Calculated properties

Crystal & System & Method & Remark & Base-10 logarithm of the rate constant (s⁻¹) at 100 °C, with the adsorbed state as the initial state & Base-10 logarithm of the rate constant (s⁻¹) at 200 °C, with the adsorbed state as the initial state & Base-10 logarithm of the rate constant (s⁻¹) at 300 °C, with the adsorbed state as the initial state & Base-10 logarithm of the rate constant (s⁻¹) at 400 °C, with the adsorbed state as the initial state \\
\hline
α-cristobalite SiO2(101) with 4.9 single silanols per nm² & reaction O-Ru(EtCp)* + N2H4 → O-Ru(NHNH2)* + EtCpH (co-reactant's ligand exchange; following O-H* + Ru(EtCp)(dmpd) → O-Ru(EtCp)* + Hdmpd; the grafted Ru is bonded to one O and one OH of the surface; dmpd = 2,4-dimethylpentadienyl), 1.63 nm² cell & transition-state theory on HSE06-D3(BJ)//r2SCAN+rVV10 & r2SCAN+rVV10 missed its lab check on barriers; a spin crossing wasn't calculated; the products lie above the transition state; the reference surface relaxed to a lower form & -12.2 & -7.1 & -3.7 & -1.3 \\